First-principles data

Sn2Mg3SiN6 in No. 157 by DFT (PBE) (remark: doubtful) => Hill-averaged shear modulus G_H 64.86 GPa, Young's modulus E in the Hill approximation 166.2 GPa, Poisson's ratio (Voigt–Reuss–Hill average) 0.281, v_L (polycrystal) 6.918 km/s, transverse sound velocity v_t of the polycrystalline aggregate 3.819 km/s, Debye temperature from elastic constants 536.8 K
MgCaC4 in No. 8, (010) surface plane, 3.7 Å film by HSE06@PBE => calculated minimum direct energy gap 4.773 eV
Mg2SSe in No. 160, (11-20) surface plane, 10.3 Å film by DFT (PBE) => surface energy per unit area 0.48 J/m2
Ga3AlSbPAs2 in Pm by r2SCAN meta-GGA (remark: doubtful) => hole effective mass (harmonic mean over directions) 0.298 m₀
Si3GeSn2 in No. 44, (100) surface plane, 6.2 Å film, hydrogen-capped by RPBE => calculated minimum direct energy gap 0.951 eV
SnSiGeO6 in No. 1 by r2SCAN meta-GGA => ΔE_f -2.07 eV per atom
lithium orthothiophosphate in No. 121, (100) surface plane, 13.9 Å film by PW91 => VBM depth below vacuum 5.76 eV
Al4Cu in No. 12, (001) surface plane, 11.9 Å film by DFT (PBE) => WF 4.25 eV
CuI in P3m1, sheet, 1 layer by PBE+D3(BJ)+SOC => CBM depth below vacuum 2.09 eV; vs experimental value: CuI (F-43m): electron affinity 3 eV
cadmium(II) sulfide, (11-20) thin film, about 8 Å thick by HSE03 => VBM depth below vacuum 6.64 eV
LiAg2Cl2Br in No. 156, (11-20) surface plane, 3.8 Å film by HSE06 hybrid DFT => calculated minimum direct energy gap 3.931 eV
CoMnEuAs2 in No. 119, (100) surface plane, 7.9 Å film by DFT (PBEsol) => maximum local spin moment 6.720 Bohr magnetons
GeSc2Se2Te2 in No. 160, substitutional bromine on the selenium site (Br_Se) (3-fold site), 1 in 8 by PET-OMAD-S (machine-learned potential) (remark: doubtful: it includes the strain energy of another functional's geometry) => substitutional energy -0.28 eV
α-SnO in P4/nmm, sheet, 1 layer by rev-vdW-DF2 => CBM depth below vacuum 2.57 eV; vs experimental value: SnO (P4/nmm): electron affinity 3.8 eV (printed film about 4 nm thick, UPS)
TiZrSr2O6 in No. 87, (100) surface plane, 11.2 Å film by PBE+U => calculated VBM–CBM gap 3.22 eV
Mo2SeTe3 in No. 156 by rVV10 => a-axis lattice constant 3.536 Å, lattice parameter c 27.91 Å
NbTaN2 in No. 187, (11-20) surface plane, 8.8 Å film by DFT (PBE) => WF 4.33 eV
zirconium titanate in No. 119, (100) surface plane, 3.9 Å film by DFT (PBE) => average nearest-neighbor distance 1.910 Å, film thickness t from the outermost nuclear positions 3.302 Å, shortest interatomic distance d_min 1.797 Å
zincblende magnesium selenide, (110) surface plane, 10.5 Å film by HSE06@PBE => calculated minimum direct energy gap 3.670 eV; vs experimental value: bulk MgSe (zincblende, F-43m): band gap 4.0 eV
scandium mononitride, (001) thin film, about 14 Å thick, with In for the outermost Sc by HSE03 (remark: doubtful: the step to a band edge, which was taken from another method's bands, may not hold here) => CBM depth below vacuum 3.36 eV
Al2Ru4NbTi in No. 166, substitutional hafnium on the niobium site (Hf_Nb), 1 in 4 by r2SCAN+SOC (remark: doubtful) => density of states within about 0.4 eV of the Fermi energy 0.534 states/eV per atom
perovskite potassium nickel trifluoride by r2SCAN meta-GGA => total magnetic moment per atom 0.40 μ_B/atom
lanthanum copper oxysulfide in No. 129, (100) surface plane, 6.0 Å film by DFT (PBE) => average nearest-neighbor distance 2.271 Å, film thickness t from the outermost nuclear positions 4.387 Å, shortest interatomic distance d_min 2.225 Å
AlGaN2 in No. 1, substitutional carbon on the nitrogen site (C_N) (site 3 of 6), 1 in 12 by DFT (PBEsol) (remark: doubtful: it relaxed to a cell whose proportions differ from the given one's by over 8%) => substitutional energy 4.70 eV
In2Sb6Se6Te5S, isolated sheet by HSEsol => calculated VBM–CBM gap 0.89 eV
ZrHf2S6 in No. 12, isolated sheet, 1 layer by DFT-LDA => cleaving energy 0.26 J/m2
NbTaAl2N4O2 in No. 1, substitutional silicon on the nitrogen site (Si_N) (site 3 of 4), 1 in 12 by DFT (PBEsol) => a-axis lattice constant 5.502 Å, lattice constant b 5.930 Å, lattice parameter c 5.808 Å, average distance from the impurity site to the 3 nearest atoms 2.477 Å, change in cell volume per atom 3.626 %
Al2NiCo in No. 51, (100) surface plane, 4.0 Å film by DFT (PBEsol) => surface energy per unit area 2.11 J/m2
tetradymite-type Sb2SeTe2, substitutional bismuth on the tellurium site (Bi_Te), 1 in 14 by PBE+D3(BJ) (remark: doubtful) => substitutional energy 0.65 eV
3R-tungsten disulphide, substitutional indium on the tungsten site (In_W), 1 in 16 by PBE+D3(BJ) => a-axis lattice constant 3.192 Å, lattice parameter c 18.03 Å, average distance from the impurity site to the 6 nearest atoms 2.575 Å, change in cell volume per atom 1.705 %
antimony oxysulfide in No. 129, isolated sheet, 1 layer by revPBE+D3(BJ) => VBM depth below vacuum 4.41 eV
Ga2InSb2As in No. 156, (11-20) surface plane, 6.5 Å film by DFT (PBEsol) => VBM depth below vacuum 4.74 eV